compound  case  method  remark  excess stress per surface in the direction of the 7.11 Å cell edge (positive values tensile) [N/m]  excess in-plane normal force per unit width per face perpendicular to the 7.11 Å cell edge (positive in tension) [N/m]  absolute off-diagonal in-plane component of the excess stress tensor per face, with one axis along the 7.11 Å cell edge [N/m]
a free-standing (111) film of 2 cation layers cut from polar orthorhombic (Pca21) HfO2  polar axis c, 1×2 cell, with 1 × (O²⁻ added on the positive face and O²⁻ taken off on the negative face) per 90 Å² cell, faces named by its polarization as cut  r²SCAN+rVV10  not checked against measurements; the film left that phase as it relaxed, and what it became depends on the search  2.40  2.40  0.80